Calculated properties

* gallium zinc oxide (amorphous, 2 Ga per 1 Zn), Ga atom (bonded to 4 O at 1.81 to 1.86 Å), defect-free, quenched sample 7: LAK on r²SCAN geometries (remark: such values missed their lab check; a learned potential made the glass; the sign means little, as η is near 1) ⁷¹Ga quadrupole coupling C_Q (eQV_zz/h) -10.5 MHz
* amorphous Ga-Zn oxide (Ga:Zn = 5:1), Ga atom (bonded to 5 O; 2.56 Å from the defect) at interstitial H (charge +1; as a hydroxyl; nearest metals Ga at 2.4 Å, Zn at 2.5 Å, Zn at 2.5 Å, Ga at 2.6 Å and Ga at 2.8 Å): HSE06 on r²SCAN geometries (remark: such values missed their lab check; a learned potential made the glass) ⁷¹Ga quadrupole coupling C_Q (eQV_zz/h) -7.8 MHz
* indium gallium oxide (amorphous, 1 In per 5 Ga), Ga atom (bonded to 4 O; to 5 O without the defect; 3.37 Å from the defect) at an O vacancy (charge +2; the missing O was bonded to 3 Ga; nearest metals Ga at 2.1 Å, Ga at 2.5 Å, Ga at 2.8 Å, Ga at 3.1 Å and Ga at 3.2 Å): HSE06 on r²SCAN geometries (remark: such values missed their lab check; a learned potential made the glass; the sign means little, as η is near 1) ⁷¹Ga quadrupole coupling C_Q (eQV_zz/h) -18.5 MHz
* gallium zinc oxide (amorphous, 1 Ga per 1 Zn), Ga atom (bonded to 4 O; 3.93 Å from the defect) at an O vacancy (charge +2; the missing O was bonded to 2 Ga and 1 Zn; nearest metals Ga at 2.0 Å, Ga at 2.4 Å, Zn at 2.7 Å, Ga at 3.5 Å and Ga at 3.7 Å): r2SCAN (remark: such values missed their lab check; a learned potential made the glass) ⁷¹Ga quadrupole coupling C_Q (eQV_zz/h) 24.8 MHz, EFG tensor asymmetry 0.62